- HfBaAs₂ (R3̄m): DFT-PBEsol average DOS within approximately ±0.2 eV of the Fermi level 0.188 states/eV per atom, Fermi velocity averaged over the Fermi surface 5.888 10⁵ m/s, G_Hill 40.14 GPa, Young's modulus (Voigt–Reuss–Hill average) 101.1 GPa, C11 114.0 GPa, C12 33.81 GPa
- HfSc₄Y (Amm2): DFT-r2SCAN average DOS within approximately ±0.2 eV of the Fermi level 1.509 states/eV per atom
- Ti3V2C5 (C2/m): DFT-PBEsol average DOS within approximately ±0.2 eV of the Fermi level 0.337 states/eV per atom, G_Hill 210.9 GPa, Young's modulus (Voigt–Reuss–Hill average) 509.9 GPa, Voigt-Reuss-Hill Poisson ratio ν_VRH 0.209, longitudinal wave speed cL in a polycrystal 10.29 km s⁻¹, speed of sound (shear waves, polycrystal) 6.246 km s⁻¹
- LaRhNiGa2 (P4/nmm), (100) surface, 8.5 Å film: DFT (LDA) average DOS within approximately ±0.2 eV of the Fermi level 0.763 states/eV per atom
- AgDySb₂ (P4/nmm): MS-B86bl average DOS within approximately ±0.2 eV of the Fermi level 0.929 states/eV per atom, near-EF spin polarization -67.11 %, largest on-site spin moment 4.567 Bohr magnetons
- Mg2ZnSi, (010) film, about 8 Å thick (on the ordered crystal's own axes), with Ca for the outermost Mg: AM05 average DOS within approximately ±0.2 eV of the Fermi level 0.456 states/eV per atom
- BaInTeO6 (P312): DFT-r2SCAN average DOS within approximately ±0.2 eV of the Fermi level 1.053 states/eV per atom
- InZnPd₂ (Fm3̄m), (110)-oriented surface, 6.7 Å thick film: DFT (LDA) average DOS within approximately ±0.2 eV of the Fermi level 0.380 states/eV per atom